{"formula": "CaRhSiN", "sg": "#129", "case": "Vac_Si×, 32-atom cell, μ_i = μ_i(pure element)", "xc": "optPBE-vdW", "remark": "doubtful: it includes the strain energy of another functional's geometry", "energy of formation [eV]": 4.9}
{"formula": "VWGeSi3", "sg": "#99", "xc": "PBEsol", "electronic DOS in a window of about ±0.2 eV centered on the Fermi energy [states/eV per atom]": 0.332, "Voigt–Reuss–Hill shear modulus [GPa]": 162.4, "modulus of elasticity (Hill average) [GPa]": 382.3, "c11 [GPa]": 325.6, "c12 [GPa]": 150.0, "c13 [GPa]": 96.37}
{"formula": "HfZrAs2S2(100) slab", "sg": "#44", "case": "5.3 Å thick", "xc": "r2SCAN", "remark": "doubtful", "electronic DOS in a window of about ±0.2 eV centered on the Fermi energy [states/eV per atom]": 0.394}
{"formula": "Y15PbN16", "sg": "#229", "xc": "PBEsol", "remark": "doubtful", "largest atomic spin magnetic moment [μ_B]": 0.038}
{"formula": "PbTe3", "sg": "P4/nmm", "case": "(100) surface, 13.4 Å film", "xc": "optPBE-vdW", "electronic DOS in a window of about ±0.2 eV centered on the Fermi energy [states/eV per atom]": 0.201}
{"formula": "NaGeP", "sg": "#186", "xc": "r²SCAN+rVV10", "m_h* (harmonic average over directions) [m_e]": 0.434}
{"formula": "Ba2Ag3In4Ga", "sg": "#21", "xc": "r2SCAN", "cell parameter a [angstrom]": 6.765, "lattice parameter b [angstrom]": 6.775, "c [angstrom]": 11.68}
{"formula": "TiMn3Ir2Al2", "sg": "#115", "case": "Co_Mn (14-fold site), substitution level 1/12", "xc": "BEEF-vdW", "remark": "doubtful", "electronic DOS in a window of about ±0.4 eV centered on the Fermi energy [states/eV per atom]": 0.527, "spin polarization P close to the Fermi level [%]": 75.48, "total magnetization of the cell [μ_B]": 6.109, "largest atomic spin magnetic moment [μ_B]": 2.784}